{"formula": "Σ5 (210)[001] STGB self-diffusion in fcc Au", "xc": "PBEsol", "remark": "the same calculation in r2SCAN missed its lab check", "energy barrier for gold-vacancy migration parallel to [001] [eV]": 0.39, "energy barrier for gold-vacancy migration parallel to [1-20] [eV]": 0.38}